Simulation summary

amorphous SiO2 with 4.1×10¹⁴ OH/cm², reaction O-[C3H9Si]* + Zr(NMe2)4 → O-Zr(NMe2)3* + [C3H9Si]NMe2 (Zr(NMe2)4 = tetrakis(dimethylamido)zirconium) at a full inhibitor layer of (dimethylamino)trimethylsilane (bound by SiMe3(NMe2) + H* → SiC3H9* + C2H7N; 2.8 per nm²), less one molecule per cell,, 1.45 nm² cell, gas at 10 Pa; transition-state theory on r2SCAN+rVV10 (remark: not checked against measurements; one patch of a glass that a learned potential made; the slab has a lower form; with estimated vibrations); log10 of the net rate per site in s⁻¹, ignoring competing reactions (150 °C) -23.4; log10 of the net rate per site in s⁻¹, ignoring competing reactions (250 °C) -19.9; log10 of the net rate per site in s⁻¹, ignoring competing reactions (350 °C) -17.5